Within ωB97M-V//r2SCAN+rVV10, SiMe3(NMe2) adsorbed on AlN(10-10), with one F on each top Al and one H on each top N (non-dissociative adsorption, θ = 1.08 nm⁻²) (remark: not checked against measurements) is found to have an adsorption energy (negative if bound) of -0.69 eV. Al(CH$_3$)$_2$Cl adsorbed on the mixed aluminum/cobalt-terminated (110) face of CoAl already covered with 3.3 PF$_3$ species per square nanometer (cell cross-section 0.91 nm^2) was studied in RPBE//rev-vdW-DF2 (remark: the same calculation in rev-vdW-DF2 missed its lab check on clean surfaces; an adsorbate has partly split), where its adsorption energy (negative if bound) equals 0.48 eV. CH3Br adsorbed on Sc/Si-terminated ScSi(010) (axes c < a < b) was studied in optB88-vdW//rev-vdW-DF2 (remark: the same calculation in rev-vdW-DF2 missed its lab check), where its adsorption energy (negative if bound) equals -0.78 eV and its formation energy (against CH4(g), HBr(g) and H2(g)) equals -0.04 eV. hydroxylated monoclinic HfO$_2$(001) (7.6 bridging OH per nm²) with adsorbed H$_2$O$_2$ (non-dissociative adsorption, θ = 0.95 nm⁻²) was studied in HSE06-D3//r2SCAN+rVV10 (remark: not checked against measurements), where its adsorption energy (negative if bound) equals -1.12 eV. Within rev-vdW-DF2, MoOCl3 adsorbed on Mo(110) precovered with 7.1 CH3 per nm² (1.12 nm² cell) (remark: this method missed its lab check on clean surfaces; the layer rearranges into a higher form than its reference, and a lower one may exist) is found to have an adsorption energy (negative if bound) of -2.74 eV. CH2CHCHCH2 adsorbed on Al-terminated Ni2Al3(10-11) was studied in r2SCAN+rVV10//rev-vdW-DF2 (remark: the same calculation in rev-vdW-DF2 missed its lab check), where its adsorption energy (negative if bound) equals -2.79 eV and its formation energy (against CH4(g) and H2(g)) equals 2.56 eV. Within r2SCAN+rVV10//rev-vdW-DF2, Rh(hfac)(CO)2 adsorbed on Rh(211) precovered with 5.6 Al per nm² (1.78 nm² cell, hfac: hexafluoroacetylacetonate) (remark: the same calculation in rev-vdW-DF2 missed its lab check on clean surfaces; it may split as it lands; the slab's lower magnetic state isn't used) is found to have an adsorption energy (negative if bound) of -6.16 eV. HNMe2 adsorbed on bare 4H-SiC(11-20) (non-dissociative adsorption, θ = 0.93 nm⁻²) was studied in RPBE-D3//r2SCAN+rVV10 (remark: the same calculation in r2SCAN+rVV10 missed its lab check), where its adsorption energy (negative if bound) equals -2.10 eV. Within rev-vdW-DF2, CH$_3$(ads) on CO-precovered Ru(10$\bar{1}$5) with a CO areal density of 8.9 × 10^14 cm⁻² (cell cross-section 1.35 nm^2) (remark: this method missed its lab check on clean surfaces; the layer rearranges into a higher form than its reference, and a lower one may exist; the search may have missed a lower arrangement of the layer) is found to have an adsorption energy (negative if bound) of -2.11 eV and a change in adsorption energy from the clean surface (positive if weaker) of 0.51 eV. Within r2SCAN+rVV10//rev-vdW-DF2, Si$_3$H$_8$ adsorbed on Si-terminated NbSi$_2$(10$\bar{1}$2) precovered with 16.3 F per nm² (cell cross-section 1.53 nm^2) (remark: the same calculation in rev-vdW-DF2 missed its lab check on clean surfaces; the surface itself rearranges; the layer rearranges into a lower form than its reference; it may split as it lands; the layer has a lower arrangement that the search missed; may include a further rebuilding of the surface) is found to have an adsorption energy (negative if bound) of -0.33 eV. EtOH adsorbed on bare GaSb(110) (coverage 0.63 per nm², intact) was studied in RPBE-D3//r2SCAN+rVV10 (remark: the same calculation in r2SCAN+rVV10 missed its lab check), where its adsorption energy (negative if bound) equals -0.70 eV. Within r2SCAN+rVV10, GeH$_4$/hydroxylated β-Ga$_2$O$_3$(010) with terminal and bridging OH coverages of 5.8 and 5.8 nm⁻² respectively (non-dissociative adsorption, θ = 0.73 nm⁻²) (remark: not checked against measurements) is found to have an adsorption energy (negative if bound) of -0.35 eV. Within r2SCAN+rVV10, ZnEt2 adsorbed on fluorinated hexagonal La2O3(0001), with 15.0 F per nm² (non-dissociative adsorption, θ = 0.83 nm⁻²) (remark: not checked against measurements; one of several forms of this termination; the surface is metastable, as it has a lower form) is found to have an adsorption energy (negative if bound) of -0.75 eV. Ni(PF$_3$)$_4$ adsorbed on the I-precovered (3.9 nm⁻²), Ni/Si-terminated NiSi(111) surface (cell cross-section 1.54 nm^2) was studied in optB88-vdW//rev-vdW-DF2 (remark: the same calculation in rev-vdW-DF2 missed its lab check on clean surfaces), where its adsorption energy (negative if bound) equals -0.79 eV and its change in adsorption energy from the clean surface (positive if weaker) equals -0.05 eV. SiHCl$_3$ adsorbed on the Si-terminated NiSi$_2$(111) surface precovered with 15.6 Si atoms/nm² (cell cross-section 1.15 nm^2) was studied in optB88-vdW//rev-vdW-DF2 (remark: the same calculation in rev-vdW-DF2 missed its lab check on clean surfaces), where its adsorption energy (negative if bound) equals -0.45 eV and its change in adsorption energy from the clean surface (positive if weaker) equals 0.05 eV. NH$_2$/F-covered GaN(0001), 3 F per 4 top Ga (non-dissociative adsorption, θ = 0.95 nm⁻²) was studied in r2SCAN+rVV10 (remark: not checked against measurements; the slab has an unscreened polarization field; a bond of the surface opens), where its adsorption energy (negative if bound) equals -2.10 eV. WCl5 adsorbed on Si-terminated tetragonal WSi2(112) precovered with 5.6 I per nm² (1.24 nm² cell) was studied in RPBE//rev-vdW-DF2 (remark: the same calculation in rev-vdW-DF2 missed its lab check on clean surfaces; the surface itself rearranges; the layer rearranges into a higher form than its reference, and a lower one may exist; the layer has a lower arrangement that the search missed; may include a further rebuilding of the surface), where its adsorption energy (negative if bound) equals 1.38 eV. Within rev-vdW-DF2//r2SCAN+rVV10, MeOH adsorbed on amorphous Ta2O5 with 4.7 OH per nm² (non-dissociative adsorption, θ = 0.79 nm⁻²) (remark: not checked against measurements; one small patch, and a learned potential made the glass; the surface is metastable, as it has a lower form) is found to have an adsorption energy (negative if bound) of -0.91 eV. AlH3(N(CH3)3) adsorbed on Al-terminated RuAl(100) precovered with 13.0 F per nm² (cell cross-section 1.07 nm^2) was studied in RPBE//rev-vdW-DF2 (remark: the same calculation in rev-vdW-DF2 missed its lab check on clean surfaces; the layer rearranges into a higher form than its reference, and a lower one may exist; an adsorbed state may be short-lived), where its adsorption energy (negative if bound) equals -0.69 eV and its change in adsorption energy from the clean surface (positive if weaker) equals 0.59 eV. HNMe2 adsorbed on bare diamond(100), with symmetric dimers (2×1) (non-dissociative adsorption, θ = 0.99 nm⁻²) was studied in rev-vdW-DF2//r2SCAN+rVV10 (remark: the same calculation in r2SCAN+rVV10 missed its lab check; electrons probably enter the slab's conduction band, so it's sensitive to the cell and method), where its adsorption energy (negative if bound) equals -0.95 eV. Co(CO)3(NO) adsorbed on Co/Si-terminated CoSi2(110) was studied in RPBE//rev-vdW-DF2 (remark: the same calculation in rev-vdW-DF2 missed its lab check; a bond is so stretched that an adsorbate may be little more than its pieces; a ligand is bound by another atom than usual), where its adsorption energy (negative if bound) equals -0.88 eV and its formation energy (against Co(s), CH4(g), H2O(g), NH3(g) and H2(g)) equals 7.85 eV. TiF$_4$ adsorbed on the Al-terminated Al$_3$Ti(110) surface precovered with 17.1 Al atoms/nm² (cell cross-section 1.4 nm^2) was studied in optB88-vdW//rev-vdW-DF2 (remark: the same calculation in rev-vdW-DF2 missed its lab check on clean surfaces), where its adsorption energy (negative if bound) equals -0.58 eV. CO$_2$ on θ-TaN(0001) carrying a complete NH overlayer in the lattice sites of the next N layer (non-dissociative adsorption, θ = 1.12 nm⁻²) was studied in rev-vdW-DF2 (remark: not checked against measurements; an idealized termination), where its adsorption energy (negative if bound) equals -0.15 eV. Cu(hfac)(vtms) adsorbed on Al-terminated θ-CuAl2(001) precovered with 5.5 C2H5 per nm² (1.83 nm² cell, hfac: hexafluoroacetylacetonate, vtms: vinyltrimethylsilane, SiC5H12) was studied in RPBE//rev-vdW-DF2 (remark: the same calculation in rev-vdW-DF2 missed its lab check on clean surfaces; the surface itself rearranges; it may split as it lands), where its adsorption energy (negative if bound) equals 0.43 eV.